DFT results

LDA predicts that GaBP2 (R3m) has a mean atomic volume of 15.6 Å³ per atom. LDA gives WC-type HfS (P-6m2) a mean atomic volume of 16.3 Å³ per atom.